First-principles data

Compound  Space group  System  Functional  Remark  Result
amorphous indium gallium zinc oxide with an atomic ratio of In:Ga:Zn = 3:1:1  -  O atom (bonded to 2 In and 1 Ga; 3.80 Å from the defect) at interstitial H (charge +1; as a hydroxyl; nearest metals In at 2.4 Å, In at 2.5 Å, In at 2.6 Å, Ga at 3.1 Å and In at 3.1 Å)  DFT (r2SCAN)  such values missed their lab check; a learned potential made the glass; the sign means little, as η is near 1  quadrupole coupling C_Q of ¹⁷O 3.48 MHz; field-gradient asymmetry η 0.91
wurtzite-type GaN with lutetium substituted on 4.17% of the cation sites  -  cell and ions relaxed to zero stress, single Ga46Lu2N48 SQS cell  DFT (r2SCAN)  not checked against measurements  longitudinal sound speed along c at open circuit 7.72 km/s
Mg-substituted polar orthorhombic ZrO2 with Mg on 3.12% of cation sites and 1.56% of the O sites vacant to compensate it  -  epitaxial constraint: polar phase (111), biaxial strain -1%, orientation of lowest energy for this phase, 1 SQS, Zr31MgO63  DFT-PBEsol  not checked against measurements  energy relative to the polar Pca21 film 0.0 meV per formula unit
interstitial N at the coincidence interface of C54 TiSi2(001) with two sheets of graphene  -  most stable interstitial site, one solute atom per 0.59 nm², matched at 1:4 surface cells, rotated by 0.1°, graphene strained by -2.8% and -3.4%, with a the shortest axis and c the longest  r²SCAN+rVV10  not checked against measurements; an idealized interface, with no sites tried inside the graphene  segregation energy from an interstitial site in bulk TiSi2 (negative if bound) -1.93 eV
clean RuAl(110) slab  -  N atom (bonded to 2 C and Si) of intact adsorbed SiH3(NEt2), surface coverage 1.00 nm⁻²  RPBE ΔSCF on r²SCAN+rVV10 geometries  its lab check passed, but had no case like this; at best metastable, as a reacted form is lower  core-level N 1s binding energy (from the Fermi level, calibrated to one measured line) 398.63 eV
gaseous AlBr3 in the saturated vapor over solid Al2Br6  -  crystal of discrete molecules packed in P21/c, 2 f.u. in the primitive cell  PBE0-D4//rev-vdW-DF2  the same calculation in rev-vdW-DF2 missed its lab check on differences between like compounds; melting and decomposition are ignored; a very soft mode may overstate the entropy and pressure  mole fraction (at the temperature where the vapor pressure is 1 Torr) 0.0015
S vacancy in freestanding monolayer 2H-MoS2  -  -  rev-vdW-DF2  such values missed their lab check  transition level above valence band (0/-1) 1.61 eV; transition level below conduction band (0/-1) 0.12 eV; transition level relative to the vacuum level (0/-1) -4.55 eV
wurtzite GaN  -  vacancy–hydrogen defect pair (V_N–H_i), +1 charge state, S = 1/2, symmetry close to Cs  PBEsol on HSE06 geometries  this charge is never the stable one  net spin on all the Ga atoms 0.50 electrons; net spin on all the H atoms 0.15 electrons; net spin on all the N atoms 0.35 electrons
asymmetric 52.2° Σ75 (3 -4 0)/(2 -11 10) grain boundary of CsCl-type NiAl with interstitial carbon  -  number 14 of 108 candidate sites, most stable first, ranked by a machine-learned force field, solute areal density 0.81 nm⁻²  RPBE  not checked against measurements; may depend on the cell's size  segregation energy from its most stable site in bulk NiAl (negative if bound) -1.34 eV
MoO2Br2 adsorbed on the Mo (321) facet  -  -  r²SCAN+rVV10//rev-vdW-DF2  the same calculation in rev-vdW-DF2 missed its lab check; some starts fell apart, so it may be short-lived  adsorption energy (negative if bound) -7.16 eV; formation energy (against Mo(s), HBr(g), H2O(g) and H2(g)) -7.62 eV
Co + Zn system (two neutral atoms in free space)  -  most stable electronic state found, E = 0 for the dissociated atoms  scalar-relativistic MP2  not checked against measurements  interaction energy (0.3 Å apart) 5539.2 eV; interaction energy (0.7 Å apart) 391.2 eV; interaction energy (0.8 Å apart) 240.0 eV; interaction energy (0.9 Å apart) 146.5 eV; interaction energy (1 Å apart) 88.46 eV; interaction energy (1.1 Å apart) 55.27 eV
HfCl4 adsorbed on α-cristobalite SiO2(101) with 4.9 Si-H per nm²  -  coverage 0.61 per nm², intact  r²SCAN+rVV10  not checked against measurements  adsorption energy (negative if bound) -0.39 eV
W grown pseudomorphically on Re(0001)  -  3 ML thick  r²SCAN+rVV10  -  work function 5.34 eV; shortest distance from the first layer to substrate Re 2.78 Å; Bader charge per atom of the first layer 0.17 e; magnitude of the top layer's Hirshfeld spin moment per atom 0.00 μB; top layer's d-band centre relative to the Fermi level 0.12 eV
zinc-blende Ge0.5Si0.5  -  carbon replacing silicon (C_Si), modeled as ordered, uncharged defect  PBEsol (partly with r²SCAN force constants) + T-matrix  not checked against measurements; the real, disordered material conducts heat much less well  resonant phonon-scattering frequency 4.4 THz
gas-phase fragmentation of precursor ion IrCl3(NH2)⁺ to product ion IrCl3⁺ and neutral NH2  -  -  ωB97M-V//ωB97X-D3(BJ)  not checked against measurements; a ground state's spin is unsure  dissociation energy at 0 K 3.06 eV
nitrogen vacancy near the interface of silicon (001) with Si3N4  -  distance to interface 1 = 3.2 Å, in a-Si3N4, Si coordination number 3  hybrid DFT (HSE06)  one site in one model; this method missed its lab check  isotropic Si-29 hyperfine coupling of the atom with the most spin (charge state 0) -1072.4 MHz
Co + Re system (two neutral atoms in free space)  -  most stable electronic state found, E = 0 for the dissociated atoms  scalar-relativistic CCSD(T)  not checked against measurements  interaction energy (0.3 Å apart) 11010.9 eV; interaction energy (0.35 Å apart) 7268.5 eV
La-substituted AlN in the layered hexagonal phase, kept flat, with La at 16.7% cation-site occupancy  -  on a wurtzite-phase (0001) template at -2% epitaxial strain, single quasirandom Al40La8N48 supercell  DFT (r2SCAN)  not checked against measurements  energy relative to the wurtzite film 462.5 meV per formula unit
monoclinic ZrO2  P21/c  F on O's site next to interstitial H, charge +1, spin 1/2, on the O site with 3 Zr at a mean 2.09 Å, about C1 symmetry, nucleus: Zr with 7 O at 2.07 to 2.31 Å, 3.31 Å from the atom with the most spin  PBEsol on HSE06 geometries  this charge is never the stable one  net spin on the atom (in its Voronoi cell) 0.066 electrons
monoclinic ordered Ga0.125Al0.875N  Cm  sodium interstitial defect (Na_i), ordered alloy  DFT (r2SCAN)  this charge state isn't settled  distance from the Na atom to its nearest neighbour, N (charge -1) 2.21 Å
Ru (0001), bare  -  reaction Ru(tmm)(CO)3 → Ru(tmm)(CO)2* + CO* (Ru(tmm)(CO)3 = tricarbonyl(trimethylenemethane)ruthenium) at a full inhibitor layer of benzotriazole (bound by benzotriazole → C6H5N3*; 1.9 per nm²), in-plane cell area 1.57 nm²  optB88-vdW//r²SCAN+rVV10  not checked against measurements; the inhibitors move aside, over an unknown barrier  reaction energy (from the separated reactants to the adsorbed products) -2.37 eV
reaction HC3N(g) + e⁻ → CHCC⁺(g) + N(g) + 2e⁻  -  parent molecule: cyanoacetylene  B2GP-PLYP-D3(BJ)//ωB97X-D3(BJ)  this method's mean absolute error is over its lab check's limit  thermochemical threshold energy at 0 K 17.51 eV
zinc blende GaN doped with 20.8% B on the cation sites  -  cell and ions relaxed to zero stress, single Ga38B10N48 SQS cell  r²SCAN+rVV10  -  volume per cation site 20.07 Å³
the reaction SiH3I* → SiH3* + I* on Si-terminated NbSi2(10-12)  -  -  RPBE//rev-vdW-DF2  it probably has a faster way to split  energy of the transition state relative to the gas-phase reactant 0.51 eV